Calculated properties

Task: estimate the rev-vdW-DF2 result for adsorbed CH$_3$C(O)NCH$_2$ on Ru(0001) (remark: this method missed its lab check on binding energies).
Answer: harmonic Gibbs free energy of adsorption at 10 Pa and 200 °C -1.44 eV, harmonic Gibbs free energy of adsorption at 10 Pa and 300 °C -1.14 eV and harmonic Gibbs free energy of adsorption at 10 Pa and 400 °C -0.84 eV

Q: What does HSE06 give for a B$_\text{Si}$-C$_\text{Si}$ pair in alpha-quartz silicon(IV) oxide (P3$_2$21) (ground-state structure at each charge state q) (remark: the pair may not be bound; not checked against measurements)?
A: The ΔV$_{rel}$ (q = -1, E$_F$ = E$_V$) is -53.7 Å^3, the ΔV$_{rel}$ (q = -1, E$_F$ = E$_C$) is -70.5 Å^3, the gradient of formation energy against tensile biaxial strain, (001) plane, charge -1, p-type limit (E$_F$ at VBM) is 180 meV/%, the minimum ∂E$_{form}$/∂ε over orientations, uniaxial tension along [100] with lateral relaxation, charge state -1, Fermi level at E$_v$ is 61 meV/% and the max ∂E$_{form}$/∂ε for [100] uniaxial stress, tension positive, maximum taken over orientations, charge state q = -1, ε$_F$ = VBM is 116 meV/%.